elementary step BH₂OCH(CH₂N(CH₃)₂)(CH₃)* → BHOCH(CH₂N(CH₃)₂)(CH₃)* + H* on the (111) surface of copper by optB88-vdW//rev-vdW-DF2 (remark: not checked against measurements) => reaction energy at infinite separation of the adsorbed species 0.06 eV
the reaction CHNH* → HCN* + H* on Si-terminated ZrSi2(021) (axes c < a < b) by optB88-vdW//rev-vdW-DF2 (remark: not checked against measurements) => reaction energy at infinite separation of the adsorbed species -0.13 eV
biaxially strained (+3.0%) clean Si(001)-(2×1), reaction SiH2Cl2(g) → SiH2Cl* + Cl* (dissociative adsorption; the two halves go to facing atoms of two dimer rows) at whichever two nearby dimer atoms give the lowest path (bare Si and bare Si), periodic surface cell, 2.51 nm² by RPBE//r2SCAN+rVV10 (remark: not checked against measurements; a bare dimer is flat rather than buckled in some state; on this stretched face a flat dimer may be lower) => product energy referenced to the separated reactants -1.38 eV, reaction energy at the most stable site found, from separated reactants to product -1.59 eV
clean TiN(100), reaction [C5H7O2]* + Mo(PhEt)2 → [C5H7O2]Mo(PhEt)* + PhEt (Mo(PhEt)2 = bis(ethylbenzene)molybdenum) at a full inhibitor layer of acetylacetone (enol) (bound by Hacac → C5H7O2* + ½ H2; 3.4 per nm²), simulation cell cross-section 1.78 nm² by r2SCAN+rVV10 (remark: not checked against measurements; the separated products may be too high) => reaction energy including product desorption, relative to the separated reactants 1.47 eV